amorphous InGaZnO4 of low density (5.53 g/cm³), O atom (bonded to 1 In, 1 Ga and 1 Zn at 1.85 to 2.10 Å), defect-free, quenched sample 5 | r2SCAN (remark: such values missed their lab check; a learned potential made the glass) | quadrupole coupling C_Q of ¹⁷O 6.83 MHz | field-gradient asymmetry η 0.48